1. AlCTi2 MAX phase, zinc substituting for titanium (Zn_Ti), 1/16 substitution: vdW-DF-cx (remark: doubtful: it includes the strain energy of another functional's geometry) energy of substitution 3.20 eV
2. Hf2MoPd (P4/mmm, tetragonal), tungsten substituting for molybdenum (W_Mo), 1/8 substitution: r2SCAN energy of substitution 0.42 eV
3. 2H beta-GaSe, rhodium substituting for selenium (Rh_Se), 1/16 substitution: HSE06+D3(BJ) (remark: doubtful: it includes the strain energy of another functional's geometry) energy of substitution 3.05 eV
4. C3HfTa3 (R3m, rhombohedral), titanium substituting for tantalum (Ti_Ta) (site 3 of 3), 1/12 substitution: SevenNet-0 (machine-learned potential) energy of substitution -0.19 eV
5. CaAg2Ga2 (I4/mmm), Cd substituting for Ga, 1 in 18: PET-OMat-S (machine-learned potential) energy of substitution 0.42 eV
6. Sb8Se3 (C2/m, monoclinic), tellurium substituting for selenium (Te_Se) (3-fold site), 1/9 substitution: PET-OMat-S (machine-learned potential) (remark: doubtful: it includes the strain energy of another functional's geometry) energy of substitution 0.11 eV
7. Al2Pd5Y (Fmmm, orthorhombic), tin substituting for aluminum (Sn_Al), 1/8 substitution: rev-vdW-DF2 (remark: doubtful: it includes the strain energy of another functional's geometry) energy of substitution 1.99 eV
8. AgPd6Pt (Fm-3m, cubic), cadmium substituting for palladium (Cd_Pd), 1/24 substitution: PBEsol energy of substitution -0.97 eV
9. BaCaTe4 (P4/nbm, tetragonal), strontium substituting for calcium (Sr_Ca), 1/8 substitution: PET-OMat-S+D3(BJ) (machine-learned potential) energy of substitution -0.16 eV
10. Se4Ti5 (I4/m, tetragonal), gadolinium substituting for titanium (Gd_Ti) (12-fold site), 1/15 substitution: r2SCAN (remark: doubtful: it includes the strain energy of another functional's geometry) energy of substitution 1.69 eV
11. Ag5Pd4Sn3 (P3m1, trigonal), arsenic substituting for tin (As_Sn) (next to 6 Ag and 6 Sn), 1/12 substitution: PET-OMat-S (machine-learned potential) energy of substitution 0.21 eV
12. KNa2PO3S (Cm), Se substituting for S, 1 in 4: HSE06 energy of substitution 0.39 eV
13. ε-FeSi-type NiSi, iridium substituting for silicon (Ir_Si), 1/16 substitution: PBEsol energy of substitution -1.13 eV
14. C2Hf3N2Zr (R3m, rhombohedral), oxygen substituting for carbon (O_C) (next to 3 Hf and 3 Zr), 1/8 substitution: r2SCAN energy of substitution -2.89 eV
15. Mn2CoGe (F-43m), Au substituting for Co, 1 in 8: MACE-MPA-0 (machine-learned potential) energy of substitution 1.68 eV
16. triclinic CaGe2O5, silicon substituting for oxygen (Si_O) (site 1 of 5), 1/20 substitution: r2SCAN energy of substitution 5.90 eV
17. zinc-blende MgSe (F-43m, cubic), germanium substituting for magnesium (Ge_Mg), 1/27 substitution: PBEsol energy of substitution 2.81 eV
18. AgZn2Zr3 (P4/mmm, tetragonal), vanadium substituting for zirconium (13-fold site), 1/12 substitution: MS-PBEl (remark: doubtful: it includes the strain energy of another functional's geometry) energy of substitution 0.87 eV
19. YNi2Zn3 (P6/mmm), Lu substituting for Y, 1 in 6: r2SCAN energy of substitution 0.10 eV
20. Ag3InLa3 (P-1, triclinic), gold substituting for silver (Au_Ag) (next to 1 Ag, 1 In and 7 La), 1/12 substitution: PBEsol energy of substitution -1.07 eV
21. Sn2S3Se, I substituting for Se in a sheet, 1 in 6: PET-OMat-S (machine-learned potential) energy of substitution 0.03 eV
22. Au3BaGe (C2/m, monoclinic), silver substituting for gold (Ag_Au) (4-fold site), 1/18 substitution: r2SCAN energy of substitution 0.27 eV
23. AsSe2 (C2/m, monoclinic), bismuth substituting for selenium (Bi_Se) (next to 1 Se), 1/24 substitution: vdW-DF (remark: doubtful: it includes the strain energy of another functional's geometry) energy of substitution 0.21 eV
24. Al6CuPt (Pmmm, orthorhombic), silicon substituting for aluminum (Si_Al) (site 1 of 3), 1/24 substitution: r²SCAN+D3(BJ)+SOC energy of substitution 0.43 eV